Calculated properties

SnGe3SeTe3 (#6) (biaxially strained by -1.5% in the (001) plane) was studied in hybrid DFT (HSE06), where its calculated band-gap energy equals 0.3 eV.